[HSE06 + spin-orbit coupling] AlLaTe2 [#6]: undoped Seebeck coefficient (300 K) = 357 μV/K, undoped Seebeck coefficient (600 K) = 162 μV/K, undoped Seebeck coefficient (900 K) = 93 μV/K
[r²SCAN] Ca2GeO4 [Fddd]: rms displacement at 298 K (Ca, a) = 0.082 Å, rms displacement at 298 K (Ca, b) = 0.087 Å, rms displacement at 298 K (Ca, c) = 0.079 Å, rms displacement at 298 K (Ge, a) = 0.068 Å, rms displacement at 298 K (Ge, b) = 0.071 Å, rms displacement at 298 K (Ge, c) = 0.072 Å